DFT results

compound  space group  system  method  result
rhombohedral germanium monotelluride  -  titanium-for-germanium substitution (Ti_Ge)  DD-RSH-CAM  distance from the Ti atom to its nearest neighbour, Te (charge +1) 2.86 Å; displacement of the Ti atom from the lattice site (charge +1) 0.31 Å; distance from the Ti atom to its nearest neighbour, Te (charge 0) 2.90 Å; displacement of the Ti atom from the lattice site (charge 0) 0.20 Å
2H-molybdenum ditelluride  #194  titanium-for-molybdenum substitution (Ti_Mo)  hybrid DFT (HSE06)  distance from the Ti atom to its nearest neighbour, Te (charge 0) 2.71 Å; displacement of the Ti atom from the lattice site (charge 0) 0.04 Å; distance from the Ti atom to its nearest neighbour, Te (charge -1) 2.71 Å; displacement of the Ti atom from the lattice site (charge -1) 0.04 Å